Simulation summary

- BiSbTe₃ (P2/m), self-trapped hole polaron: r2SCAN+rVV10 (remark: no self-trapped carrier was found) trapping energy 0.00 eV